Computed values

Formula  Symmetry  Functional  Result
AuPd3Sn2  No. 26  r2SCAN  bare conduction-electron plasma energy Ep 5.44 eV; minimum unscreened plasma energy over polarizations 4.78 eV; energy of the lowest plasmon mode 11.66 eV; negative of the ratio of the real to the imaginary part of the permittivity at 633 nm 0.47; solar absorptance of an opaque sample 36 %; visible light transmission (VLT) through a 10 nm film 33 %
Bi2Pd8Pt  No. 71  r2SCAN  bare conduction-electron plasma energy Ep 3.59 eV; minimum unscreened plasma energy over polarizations 3.31 eV; negative of the ratio of the real to the imaginary part of the permittivity at 633 nm 0.54; solar absorptance of an opaque sample 32 %; visible light transmission (VLT) through a 10 nm film 22 %; width of the energy range where the principal components of Re ε differ in sign 0.00 eV